[TASK] Ga dangling bond (backed by three As) with Si in place of the Ga near the interface of Al2O3 on In0.5Ga0.5As(110), 0.8 Å into the In0.5Ga0.5As from interface 2, lower (110) face of In0.5Ga0.5As against Al2O3 (remark: one site in one model; one charge is only metastable; the same calculation in HSE06 missed its lab check): ε(+2/+1) − E_VBM, In0.5Ga0.5As = -0.05 eV